Simulation summary

Task: estimate the HSE06+D3(BJ) result for a sheet of TaWS2Se2 in Cm (1 layer).
Answer: computed bandgap energy 0.00 eV

Q: What does hybrid DFT (HSE06) give for the (110) surface of zirconium lead oxide (ZrPbO4) in #88 (3.7 Å thick layer)?
A: The ⟨dNN⟩ is 2.008 Å, the distance between the top and bottom atomic planes of the slab is 2.323 Å and the minimum nearest-neighbour distance is 1.912 Å.

Q: What does HISS give for the (100) surface of scandium indium gallium nitride (ScIn3GaN5) in #44 (3.4 Å thick layer) (remark: doubtful: the cells may differ in a second way, such as a distortion that only some of them made, so their differences needn't come from the stated change)?
A: The computed bandgap energy is 2.43 eV.

Q: What does r2SCAN+D3(BJ) give for SiSSe in #12?
A: The unit-cell edge length a is 11.32 Å, the b-axis length is 5.677 Å and the unit-cell parameter c is 5.641 Å.